Calculated properties

We ran r²SCAN on Ti<sub>5</sub>VRu<sub>4</sub> (P4/mmm) and found that its shear modulus is 104 GPa, its Young's modulus is 265 GPa, its Poisson ratio is 0.27, its density is 7.84 g/cm³, its hydrostatic bulk modulus is 195 GPa and its universal anisotropy index is 0.22.
When Ti5VC5 (C2/m) is calculated with r²SCAN, the shear modulus is 163 GPa, the Young's modulus is 397 GPa, the Poisson ratio is 0.22, the density is 4.92 g/cm³, the hydrostatic bulk modulus is 236 GPa and the universal anisotropy index is 0.06.
We ran r²SCAN on Y10In3Sn3 (P-62m) and found that its shear modulus is 44.3 GPa, its Young's modulus is 107 GPa, its Poisson ratio is 0.21, its density is 5.66 g/cm³, its hydrostatic bulk modulus is 60.0 GPa and its universal anisotropy index is 0.15.
When Zr<sub>2</sub>Mn<sub>5</sub>B<sub>4</sub> (Fmmm) is calculated with r²SCAN, the shear modulus is 102 GPa, the Young's modulus is 252 GPa, the Poisson ratio is 0.24, the density is 6.56 g/cm³, the hydrostatic bulk modulus is 161 GPa and the universal anisotropy index is 0.98.
When Sr<sub>3</sub>Ni<sub>2</sub>Ge<sub>4</sub> (C2/m) is calculated with r²SCAN, the shear modulus is 38.1 GPa, the Young's modulus is 95.2 GPa, the Poisson ratio is 0.25, the density is 5.34 g/cm³, the hydrostatic bulk modulus is 61.3 GPa and the universal anisotropy index is 0.28.
When Ba<sub>2</sub>Mg<sub>3</sub>AlGe<sub>4</sub> (P-4m2) is calculated with r²SCAN, the shear modulus is 31.3 GPa, the Young's modulus is 77.6 GPa, the Poisson ratio is 0.24, the density is 4.57 g/cm³, the hydrostatic bulk modulus is 49.9 GPa and the universal anisotropy index is 0.07.
We ran r²SCAN on Y<sub>2</sub>Cu<sub>2</sub>O<sub>2</sub>TeSe (P4mm) and found that its shear modulus is 35.6 GPa, its Young's modulus is 93.9 GPa, its Poisson ratio is 0.32, its density is 6.46 g/cm³, its hydrostatic bulk modulus is 84.7 GPa and its universal anisotropy index is 1.0.
When Ba<sub>3</sub>CrS<sub>5</sub> (P6<sub>3</sub>/mcm) is calculated with r²SCAN, the shear modulus is 25.2 GPa, the Young's modulus is 63.9 GPa, the Poisson ratio is 0.27, the density is 4.62 g/cm³, the hydrostatic bulk modulus is 45.8 GPa and the universal anisotropy index is 0.09.